{"compound": "baddeleyite-type hafnia", "method": "LDA", "d_min(Hf–any atom) [Å]": 2.024}